First-principles data

Crystal & Symmetry & Case & Theory & Result \\
\hline
TaCr3CN3 & P3m1, trigonal & uniaxial strain ε = -0.8% along [0001] & PBEsol & density of states within about 0.2 eV of the Fermi level 0.415 states/eV per atom; energy relative to the unstrained cell 1.278 meV/atom; uniaxial stress, positive in tension -5.909 GPa \\
cubic perovskite SrNbO3 & Pm-3m & -1% biaxial strain in the (001) plane & WC & density of states within about 0.2 eV of the Fermi level 0.232 states/eV per atom; energy relative to the unstrained cell 3.227 meV/atom; mean in-plane stress, positive in tension -4.190 GPa \\
Li6CS & P-6m2, hexagonal & biaxially strained by -1.5% in the (0001) plane & PBE & density of states within about 0.2 eV of the Fermi level 0.109 states/eV per atom; energy relative to the unstrained cell 2.362 meV/atom; mean in-plane stress, positive in tension -1.900 GPa \\
platinum nickel germanide (PtNiGe2) & Pmn21, orthorhombic & - & PBEsol & density of states within about 0.2 eV of the Fermi level 0.315 states/eV per atom \\
TiMoC & P3m1 & +1% uniaxial strain along [0001], other dimensions held & PBEsol & density of states within about 0.2 eV of the Fermi level 0.620 states/eV per atom; mean Fermi velocity 1.994 10⁵ m/s; energy relative to the unstrained cell 1.427 meV/atom; uniaxial stress, positive in tension 4.071 GPa \\
1T-TaSe2 & - & biaxially strained by -2% in the (0001) plane & LDA & density of states within about 0.2 eV of the Fermi level 0.445 states/eV per atom; mean Fermi velocity 6.427 10⁵ m/s; energy relative to the unstrained cell 9.795 meV/atom; mean in-plane stress, positive in tension -3.937 GPa \\
lead zirconium ruthenium oxide (Pb2ZrRuO6) & R3m, rhombohedral & - & LAK & density of states within about 0.2 eV of the Fermi level 0.249 states/eV per atom; spin polarisation near the Fermi level -100 %; largest spin moment on one atom 1.511 μB \\
Ni2Pd2SiGe3 & Pm, monoclinic & biaxially strained by +1% in the (001) plane & r²SCAN & density of states within about 0.2 eV of the Fermi level 0.295 states/eV per atom \\